r²SCAN predicts that Sr2AsAt (R-3m) has a bulk modulus B0 of 28 GPa.

optB86b-vdW predicts that the (0 0 1) surface plane of Sn2HgBi2 (P-1, #2) (17.2 Å thin film) has a work function of 4.23 eV.

vdW-DF2 predicts that the (11-20) surface plane of ordered Cd0.6Hg0.4S0.4Te0.6 (R3m, #160) (6.6 Å thin film) has a calculated band gap of 1.26 eV.

LDA predicts that a neutral missing Te atom (site 5 of 5) in Zr3SeTe5 (P3m1, #156) (36 atoms/cell) has a N(E) within ~0.4 eV of EF of 0.426 states/eV per atom.

GGA-PBEsol predicts that Ga substituting for B in primitive tetragonal YRh4B4 (on 1 of 16 sublattice sites) has a N(E) within ~0.4 eV of EF of 0.405 states/eV per atom.

PET-OMAD-S (machine-learned potential) predicts that the (010) surface of Ag2CdGeSe3Te (Cm) (12.6 Å film) has a γ_surf of 0.36 J m⁻².

r²SCAN gives the (110) surface of Nb2CrMn (Fm-3m) (8.6 Å film) a mean nearest-neighbour distance of 2.643 Å, a film thickness measured between the outermost atomic centers of 6.748 Å and a shortest interatomic distance of 2.631 Å.

HSE gives NpH2 (Fm-3m) (remark: not the ground state) a N(E) within ~0.4 eV of EF of 0.418 states/eV per atom, a near-EF spin polarization of 58.19 % and a highest spin moment of any atom of 2.826 Bohr magnetons.